{"compound": "CrLi4O6Ta", "space_group": "C2", "method": "r²SCAN+U shifted to the HSE06 gap", "refractive index n for 589 nm light polarised normal to (001)": 1.92, "nb(589 nm)": 2.01, "refractive index na at 589 nm": 2.02}
{"compound": "N4NpTb2", "space_group": "Pbam", "method": "r²SCAN shifted to the HSE06 gap", "refractive index na at 589 nm": 2.85, "nb(589 nm)": 2.90, "real part of the refractive index for E ∥ c at 589 nm": 2.87}
{"compound": "HfV2O6", "space_group": "C2/m", "method": "r²SCAN+U shifted to the HSE06 gap", "refractive index at 589 nm for light polarized at 41° to a": 2.03, "nb(589 nm)": 2.08, "principal index of refraction at λ = 589 nm with vibration direction 33° from c": 2.19}
{"compound": "H5ScSr", "space_group": "C2/c", "method": "r²SCAN shifted to the HSE06 gap", "refractive index na at 589 nm": 2.09, "nb(589 nm)": 2.10, "refractive index n for 589 nm light polarised normal to (001)": 2.16}
{"compound": "C4H8B8N2", "space_group": "C2/c", "method": "r²SCAN+rVV10 shifted to the HSE06 gap", "nb(589 nm)": 1.72, "index of refraction at 589 nm almost perpendicular to the ab-plane": 1.73, "refractive index at 589 nm for light polarized at 9° to a": 2.05}
{"compound": "Br2PoRa2", "space_group": "P-3m1", "method": "r²SCAN+rVV10 shifted to the HSE06 gap", "n(E ⊥ c) at 589 nm": 2.21, "real part of the refractive index for E ∥ c at 589 nm": 2.15}
{"compound": "Ba2GeSe4", "space_group": "P21/m", "method": "r²SCAN+rVV10 shifted to the HSE06 gap", "refractive index at 589 nm for light polarized almost perpendicular to the bc plane": 2.50, "principal index of refraction at λ = 589 nm with vibration direction 3° from c": 2.56, "nb(589 nm)": 2.59}
{"compound": "Cl6Cs2IMn", "space_group": "I4/mmm", "method": "r²SCAN+U+rVV10 shifted to the HSE06 gap", "n(E ⊥ c) at 589 nm": 1.23, "real part of the refractive index for E ∥ c at 589 nm": 2.24}
{"compound": "BrCl3Th", "space_group": "Cmcm", "method": "r²SCAN+rVV10 shifted to the HSE06 gap", "refractive index na at 589 nm": 1.82, "nb(589 nm)": 1.99, "real part of the refractive index for E ∥ c at 589 nm": 1.91}
{"compound": "AgH4NS4W", "space_group": "I-4", "method": "r²SCAN+rVV10 shifted to the HSE06 gap", "n(E ⊥ c) at 589 nm": 2.66, "real part of the refractive index for E ∥ c at 589 nm": 2.73}
{"compound": "O4Sr2Zr", "space_group": "Pbam", "method": "r²SCAN shifted to the HSE06 gap", "refractive index na at 589 nm": 1.92, "nb(589 nm)": 1.93, "real part of the refractive index for E ∥ c at 589 nm": 1.97}
{"compound": "CuGd2RbSe4", "space_group": "Cmcm", "method": "r²SCAN+rVV10 shifted to the HSE06 gap", "refractive index na at 589 nm": 2.79, "nb(589 nm)": 2.66, "real part of the refractive index for E ∥ c at 589 nm": 2.86}
{"compound": "YbP5O14", "space_group": "C2/c", "method": "r²SCAN shifted to the HSE06 gap", "refractive index along a* (λ = 589 nm)": 1.53, "nb(589 nm)": 1.54, "real part of the refractive index for E ∥ c at 589 nm": 1.56}
{"compound": "C8H16Cu4I4S4", "space_group": "P4/n", "method": "r²SCAN+rVV10 shifted to the HSE06 gap", "n(E ⊥ c) at 589 nm": 2.14, "real part of the refractive index for E ∥ c at 589 nm": 2.04}
{"compound": "F5InZn", "space_group": "C2/c", "method": "r²SCAN shifted to the HSE06 gap", "real part of the refractive index for E ∥ c at 589 nm": 1.48, "nb(589 nm)": 1.49, "refractive index along a* (λ = 589 nm)": 1.50}
{"compound": "Br6GeK2Mn", "space_group": "R-3", "method": "r²SCAN+U+rVV10 shifted to the HSE06 gap", "n(E ⊥ c) at 589 nm": 2.17, "real part of the refractive index for E ∥ c at 589 nm": 2.14}